Computed values

rev-vdW-DF2 predicts that an ordered monolayer of the phosphonic acid C4H11O3P (R-PO(OH)2 → RPO3* + H2, R = butyl) on bare W(110) (3.54 molecules per nm², 1 per cell) has a number of gauche defects in the tails of 0 per cell, a mean molecule–substrate bond count of 3 per molecule and an average adsorbate–substrate bond length d(O–W) of 2.07 Å. HSE06 at r2SCAN's lattice gives a nearest-neighbor C_{N}–V_{O} pair in disilicon dinitride oxide (Cmc2_1, #36) (C1 geometry, q = 0) a mean C–Si distance (defect C to 3 Si neighbours) of 1.829 Å. r2SCAN+rVV10 gives single Al atom on suspended pristine single-layer 1H-MoS2, 2% biaxial tension applied (remark: not checked against measurements) a ΔE‡ for passage through the sheet, relative to the landing site of 2.74 eV. r2SCAN+rVV10 predicts that the band of the symmetric Ge-H stretch of GeH3 bonded to Si (2 modes per cell) at the reacting site after the step Ge2H6(g) → GeH3* + GeH3* (at the two atoms of one dimer (bare Si and bare Si)) on (2×1) Si(001) with H termination everywhere else (A_cell = 2.4 nm²) (remark: the product may have lower forms) has a mean internuclear distance r of the bonds taking part in the stretch of 1.530 Å and a longitudinal interatomic force constant (Cartesian IFC) of the bond of 15.6 eV/Å². r2SCAN+rVV10 gives HNMe2 adsorbed on bare Ge(100), with buckled dimers (p(2×2)) (molecularly adsorbed at 0.78 per nm²) a deformation energy of the substrate of 0.13 eV, an E(adsorbate in adsorbed geometry) − E(relaxed free adsorbate) of 0.04 eV, an E_int between the deformed adsorbate and surface of -1.80 eV and a nonlocal dispersion contribution to the adsorption energy of -0.28 eV. HSE06 predicts that (In, Nb) co-doped monoclinic HfO2 (P21/c) with 6.25% In and 6.25% Nb on the cation sites (stress-free, Hf28In2Nb2O64 SQS supercell, one configuration) has a mean static relative permittivity at constant strain of 18.1, a lowest principal static dielectric constant at constant strain of 14.9, an intermediate principal component of the static permittivity tensor (clamped) of 18.9 and a largest principal low-frequency dielectric constant, clamped (fixed strain) of 20.5. r2SCAN-D4/SMD//B3LYP-D4 predicts that the aqueous cleavage of the Si-Si bond of Si(OSiH3)(SiH3)(OH)-SiH3 (a cluster model of silicon with oxygen) by OH⁻ (1 M etchant, 3 more waters treated explicitly, associative channel) (remark: this method missed its lab check) has a free energy of the product complex with respect to the isolated reactants at 25 °C of -124.4 kJ mol⁻¹. rev-vdW-DF2 gives CH3C(CH2)O/Cu(111) an adsorbate net charge from Bader charge analysis of -0.50 e, a work function change upon adsorption at one adsorbate per 0.9 nm² of -0.70 eV and a highest harmonic wavenumber of the adsorbate of 3095 cm-1. PW6B95-D3(BJ)//ωB97X-D3(BJ) predicts that the reactant complex of the gas-phase ligand exchange Ni(CH2CHCH2)Cp + AlI3 → NiCpI + Al(CH2CHCH2)I2 (singlet) (remark: not checked against measurements) has an enthalpy at 298 K with respect to the infinitely separated reactants of -48.5 kJ mol⁻¹. r2SCAN+rVV10 gives Hf0.5Zr0.5O2 (T phase, P42/nmc symmetry) (in-plane cell vectors of the polar phase's (111) plane scaled by 0% biaxial strain, own orientation of lowest energy, one special quasi-random Hf16Zr16O64 cell) (remark: not checked against measurements) an average ion-clamped dielectric constant ε_∞ of 4.93. r2SCAN-D4//ωB97X-D3(BJ) predicts that the dissociative attachment process e + SiOI → O⁻ + SiI in the gas phase (remark: not checked against measurements) has a thermochemical threshold at 0 K of 4.34 eV. detailed balance with unit sticking on r2SCAN+rVV10//rev-vdW-DF2 predicts that SiH2Cl2/t-WSi2(112) (Si-terminated) (remark: the same calculation in rev-vdW-DF2 missed its lab check on binding energies) has a common logarithm of the desorption rate coefficient k_des in s⁻¹ at 200 °C of 12.1, a common logarithm of the desorption rate coefficient k_des in s⁻¹ at 300 °C of 12.6 and a common logarithm of the desorption rate coefficient k_des in s⁻¹ at 400 °C of 12.9. PBE0-D3(BJ)//ωB97X-D3(BJ) gives gaseous RhCl(NH2) (name: amidochlororhodium) (remark: a ground state's spin is unsure) an electronic spin-state splitting E_quartet − E_doublet of -0.04 eV. rev-vdW-DF2 predicts that single V atom on freestanding 1H-TaS2 monolayer with one S vacancy in the top S layer (relaxed adsorption geometry, approach from above) (remark: the same calculation in r2SCAN+rVV10 missed its lab check) has a z − z_mid, with z_mid the mid-plane of the sheet of 1.94 Å. rev-vdW-DF2//r2SCAN+rVV10 gives the reaction OH* + BuPO3H2 → O2P(OH)Bu* + H2O (BuPO3H2 = butylphosphonic acid) on a-HfO2 slab with 6.7 surface OH per nm² (slab cell with a surface area of 1.19 nm²) (remark: not checked against measurements; one patch of a glass that a learned potential made) a reaction energy from the separated reactants to the adsorbed products of -1.86 eV, an overall reaction energy, separated reactants to separated products of -1.41 eV and a desorption energy of the gaseous by-product of 0.44 eV. r2SCAN + Boltzmann transport with a constant mean free path predicts that Nb7P4 (C2/m) (r2SCAN structure, axes b < c < a) (remark: this method missed its lab check) has a Hall carrier concentration n_H at 295 K (from the magnitude of the mean R_H) of 2.18 ×10²² cm⁻³ and a Hall mobility per nm of mean free path at 295 K of 1.34 cm²/Vs.